{"compound": "CaPtCl6", "space_group": "C2/c", "method": "r2SCAN+rVV10", "shortest Pt–Cl distance [Å]": 2.32, "shortest Ca–Cl distance [Å]": 2.83}
{"compound": "Y3Au4", "space_group": "R-3", "method": "r2SCAN meta-GGA", "mean imaginary part of the interband dielectric function from 800 to 2500 nm": 55}
{"compound": "SrYO(BO3)", "space_group": "Pnma", "method": "r2SCAN meta-GGA", "average Bader volume of Sr [Å3]": 16.8, "average Bader volume of Y [Å3]": 12.6, "average Bader volume of B [Å3]": 1.7, "average Bader volume of O [Å3]": 16.2}
{"compound": "MgVN2", "space_group": "P2/c", "method": "r2SCAN meta-GGA", "conduction-band effective mass [m_e]": 1.10}
{"compound": "AlTe", "space_group": "C2/m", "method": "r2SCAN+rVV10", "dNN(Al–Al) [Å]": 2.54, "shortest Al–Te distance [Å]": 2.66}
{"compound": "ordered Hf2.5Zr0.5C2", "space_group": "C2/m", "method": "r2SCAN meta-GGA", "g(EF) [per eV per atom]": 0.58}
{"compound": "LaNi3Pd2", "space_group": "P6/mmm", "method": "r2SCAN meta-GGA", "colour parameter L*": 81, "a* value": 1, "CIE 1976 b* coordinate": 2, "chroma in the CIE L*a*b* colour space": 2}
{"compound": "Ba2NiWO6", "space_group": "Fm-3m", "method": "r2SCAN+U", "separation of the two highest valence bands in the VBM spin channel [eV]": 0.00}
{"compound": "RbAuGeS3", "space_group": "C2/m", "method": "r2SCAN+rVV10", "average partial charge on rubidium by Bader partitioning [e]": 0.85, "average partial charge on gold by Bader partitioning [e]": 0.03, "average partial charge on germanium by Bader partitioning [e]": 1.41, "average partial charge on sulfur by Bader partitioning [e]": -0.76}
{"compound": "CoSbTe", "space_group": "P2_13", "method": "r2SCAN meta-GGA", "heat of formation [eV atom⁻¹]": -0.1}
{"compound": "CrBrCl", "space_group": "Cm", "method": "r2SCAN+U+rVV10 shifted to the HSE06 gap", "589 nm refractive index for polarization 39° off the c-axis": 1.83, "589 nm refractive index along an indicatrix axis inclined at 44° to a": 1.94, "refractive index at 589 nm in a direction 4° from the b axis": 2.00}
{"compound": "Ca2CoIrO6", "space_group": "P-1", "system": "Mössbauer hyperfine parameters of 193Ir", "method": "r2SCAN meta-GGA", "Ir Mössbauer isomer shift with respect to iridium metal [mm/s]": 0.65}
{"compound": "MgMn2Te4", "space_group": "Fd-3m", "method": "HSE06 hybrid DFT", "computed band gap in one spin channel [eV]": 1.75}
{"compound": "La3Mg", "space_group": "Pm-3m", "method": "r2SCAN meta-GGA", "dNN(La–La) [Å]": 3.63, "shortest La–Mg distance [Å]": 3.63}
{"compound": "Pt2VGa", "space_group": "P4/mmm", "method": "r2SCAN meta-GGA", "net magnetization [μB/atom]": 0.0}
{"compound": "Bi2FeSnO6", "space_group": "P21/c", "method": "r2SCAN+U", "heat of formation [eV atom⁻¹]": -1.5}